Computed values

| compound | symmetry | case | method | remark | result |
|---|---|---|---|---|---|
| amorphous indium gallium zinc oxide with an atomic ratio of In:Ga:Zn = 1:3:6 | - | O atom (bonded to 1 In and 2 Ga; 3.40 Å from the defect) at an O vacancy with one H 3.7 Å away (charge -1; as H on metal; the missing O was bonded to 1 Ga and 3 Zn; the metals nearest to the vacant site are Ga at 1.3 Å, Ga at 1.7 Å, Zn at 2.3 Å, Zn at 3.3 Å and Zn at 3.4 Å) | LAK on r2SCAN geometries | such values missed their lab check; a learned potential made the glass; metals trap two of the electrons, and in HSE06 such forms are almost never as stable as charge +1 | quadrupole coupling C_Q of ¹⁷O 4.76 MHz |
| wurtzite ZnO | P63mc | Ir on Zn's site, charge 0, spin 3/2, about C3v symmetry, nucleus: Zn with 4 O at 1.97 Å, 3.31 Å from the atom with the most spin, mean of 3 alike | r2SCAN on HSE06 geometries | the isotropic part lacks core polarization | isotropic ⁶⁷Zn hyperfine coupling a -0.24 MHz; axial ⁶⁷Zn hyperfine coupling b (A∥ = a + 2b) -0.16 MHz |